Q: What does r2SCAN give for the (011) facet of orthorhombic LaY7O12 in I2_12_12_1, #24 (YO3 termination above 2 Y and, on the other side, O termination above LaO)?
A: The mean surface energy is 1.24 J/m², the filled surface states above valence top is 0.19 eV, the empty surface states below conduction bottom is 0.57 eV and the mean tensile surface stress averaged over directions is 0.4 N/m.

Q: What does r2SCAN give for the (100) facet of tetragonal Pd5HgSe in P4/mmm, #123 (Pd3Se termination above Pd2Hg and, on the other side, Pd2Hg termination above Pd3Se)?
A: The mean surface energy is 1.15 J/m² and the mean tensile surface stress averaged over directions is 1.3 N/m.

Q: What does r2SCAN give for the (10-11) facet of hexagonal GdZnTl in P6_3/mmc, #194 (half a plane of Zn termination above Gd and, on the other side, half a plane of Zn termination above Tl)?
A: The mean surface energy is 1.09 J/m² and the mean tensile surface stress averaged over directions is 0.9 N/m.

Q: What does r2SCAN+rVV10 give for the (110) surface of Ga2Te2Se in Cc (ending in Ga over Te and, on the other side, ending in Te over Te and Ga)?
A: The mean surface energy is 0.56 J/m² and the mean tensile surface stress averaged over directions is 0.1 N/m.

Q: What does r2SCAN give for the (101) surface of FeAl3 in P42/mnm (ending in half a plane of Al over Al and Al and, on the other side, ending in half a plane of Al over Fe)?
A: The mean surface energy is 2.00 J/m², the empty surface states below conduction bottom is 0.16 eV and the mean tensile surface stress averaged over directions is 1.3 N/m.

Task: estimate the r2SCAN result for the (101) facet of tetragonal LaIrGe3 in I4mm, #107 (half a plane of La termination above Ge).
Answer: mean surface energy 1.18 J/m² and mean tensile surface stress averaged over directions 1.6 N/m

Task: estimate the r2SCAN result for the (102) surface of Ag2InBSe4 in I-4 (ending in Se over Ag2InBSe2).
Answer: mean surface energy 0.32 J/m², filled surface states above valence top 0.20 eV and mean tensile surface stress averaged over directions 0.2 N/m

Task: estimate the r2SCAN result for the (100) facet of cubic Ba2ZnTeO6 in Fm-3m, #225 (O termination above 2 Ba and, on the other side, ZnTeO4 termination above O).
Answer: mean surface energy 1.22 J/m², filled surface states above valence top 0.66 eV, empty surface states below conduction bottom 0.41 eV and mean tensile surface stress averaged over directions 1.5 N/m

Task: estimate the r2SCAN result for the (01-12) facet of rhombohedral Ba2LaSbO6 in R-3, #148 (O termination above 2 Ba and, on the other side, 2 O termination above LaSb).
Answer: mean surface energy 0.97 J/m², filled surface states above valence top 0.37 eV, empty surface states below conduction bottom 1.76 eV and mean tensile surface stress averaged over directions 1.3 N/m

Task: estimate the r2SCAN result for the (001) surface of ScTiCu4 in P4/mmm (ending in Sc over Cu and, on the other side, ending in Cu over Cu and Ti).
Answer: mean surface energy 1.93 J/m² and mean tensile surface stress averaged over directions 1.8 N/m

Q: What does r2SCAN give for the (001) facet of tetragonal Mn5SiB2 in I4/mcm, #140 (Si termination above 2 Mn and, on the other side, 2 Mn termination above MnB2)?
A: The mean surface energy is 2.15 J/m² and the mean tensile surface stress averaged over directions is 0.4 N/m.

Task: estimate the r2SCAN result for the (100) facet of cubic double perovskite Ba2CaMoO6 (O termination above 2 Ba and, on the other side, CaMoO4 termination above O).
Answer: mean surface energy 0.99 J/m², filled surface states above valence top 0.97 eV and mean tensile surface stress averaged over directions 1.4 N/m